Task: estimate the DFT (r2SCAN) result for SnSi$_{6}$C$_{3}$ [Cm, monoclinic] (+1.8% shear, axes [100] and [010]).
Answer: mean distance to the nearest neighbour 1.936 Å, shortest distance from C to its first shell of neighbours 1.689 Å and longest distance from C to its first shell of neighbours 1.933 Å